When Ir-site Sn impurity at the 60° dislocation (b = 1/2⟨110⟩) in iridium (Ir) in Fm-3m (1/2⟨110⟩(111) slip system, dislocation line along ⟨110⟩, one defect every 8.1 Å along the dislocation) is calculated with DFT (PBEsol), the distance between Sn and its closest neighboring atom in the bulk is 2.73 angstrom and the Löwdin charge of Sn in the bulk is -0.24 e.

We ran DFT (PBEsol) on substitutional Sn (W site) at the 1/2⟨111⟩ dislocation of edge character in wolfram (W) in Im-3m (1/2⟨111⟩(110) slip system, dislocation line along ⟨112⟩, one defect every 7.7 Å along the dislocation) and found that its distance between Sn and its closest neighboring atom in the bulk is 2.79 angstrom and its Löwdin charge of Sn in the bulk is -0.30 e.

When Sn dopant on the Ge lattice site at the Shockley partial with 90° between its line and Burgers vector in germanium (Ge) in Fd-3m (Burgers vector 1/6⟨112⟩, line along ⟨110⟩, glide plane (111), core structure: glide set, with the single-period reconstruction, one defect per 16.1 Å of line) is calculated with DFT (r2SCAN), the d_NN(Sn) at the dislocation core, q = 0 is 2.61 angstrom, the Löwdin atomic charge of Sn at the dislocation core (defect charge state 0) is 0.25 e, the separation between the most favourable binding site and the centre of the dislocation core in charge state 0 is 3.5 angstrom and the excess Voronoi cell volume in the defect-free core at its preferred segregation site (charge state 0) is 7.0 %.

When an interstitial metal atom, Sn, in a-SiN:H with hydrogen concentration of 20 at.% (q = +2, average of the lowest-energy sites of the cells) is calculated with DFT (r2SCAN) (remark: this method missed its lab check; the glass is a bond-switching model; the guest binds to a flaw of the glass in some cells), the minimum interatomic distance to Sn is 2.21 angstrom.

We ran DFT (r2SCAN) on an interstitial Sn solute atom in hydrogenated amorphous silicon carbonitride SiCN:H (39% H) (q = +2, average of the lowest-energy sites of the cells) (remark: this method missed its lab check; the glass is a bond-switching model) and found that its minimum interatomic distance to Sn is 2.29 angstrom.

We ran DFT (r2SCAN) on an extra Sn atom in fluorosilicate glass (SiOF) with 7% F (charge +2, mean over cells' lowest sites) (remark: this method missed its lab check; the glass is a bond-switching model) and found that its minimum interatomic distance to Sn is 2.33 angstrom.

When Sn dopant on the Si lattice site at the Shockley partial with 90° between its line and Burgers vector in elemental silicon (Si) in Fd-3m (Burgers vector 1/6⟨112⟩, line along ⟨110⟩, glide plane (111), core structure: glide set, with the single-period reconstruction, one defect per 15.4 Å of line) is calculated with DFT (r2SCAN), the shortest interatomic distance from Sn in the bulk crystal (charge state 0) is 2.53 angstrom, the Lowdin charge of Sn, bulk defect in charge state 0 is 0.17 e and the relaxation volume in the bulk, charge state 0 is 11.8 Å3.